formula & case & method & remark & initial-state O 1s core-level shift (CLS) from the mean O binding energy in the defect-free film [eV] & O 1s binding energy shift in the initial-state approximation, relative to the same atom without the defect [eV] \\
\hline
amorphous In-Ga-Zn oxide (In:Ga:Zn = 10:1:1) & O atom (bonded to 4 In; 3.30 Å from the defect) at an O vacancy (charge +2; the missing O was bonded to 4 In; nearest metals In at 2.2 Å, In at 2.5 Å, In at 2.6 Å, In at 2.6 Å and In at 3.7 Å) & r²SCAN & not checked against measurements; a learned potential made the glass; without the cell's charged background, about 0.2 eV higher per unit of positive charge; with the core hole its sign may differ & -0.25 & 0.08 \\
amorphous InGaZnO4 of low density (5.53 g/cm³) & O atom (bonded to 2 In and 1 Ga; 3.50 Å from the defect) at interstitial H (charge +1; as a hydroxyl; nearest metals Ga at 2.4 Å, Ga at 2.6 Å, Zn at 2.6 Å, Zn at 2.9 Å and Ga at 3.0 Å) & r²SCAN & not checked against measurements; a learned potential made the glass; without the cell's charged background, about 0.2 eV higher per unit of positive charge; with the core hole its sign may differ & 0.58 & 0.07 \\